Task: estimate the DFT (r2SCAN) result for orthorhombic NaNi34Zn23GaGe5 in Cmmm.
Answer: formation energy per atom -0.2 eV atom⁻¹

Q: What does hybrid DFT (HSE06) give for rhombohedral Ba3ScNb3O12 in R-3m?
A: The magnetic moment per atom is 0.0 Bohr magnetons per atom.

Task: estimate the DFT-PBEsol result for the (12-32) facet of rhombohedral CoSe in R3m (nonmagnetic calculation).
Answer: surface energy γ 0.8 J m-2

Task: estimate the r2SCAN, against HSE06's band edges result for H_i in cubic Zn3N2.
Answer: defect formation energy of interstitial hydrogen in the +1 charge state for E_F at the top of the valence band -0.60 eV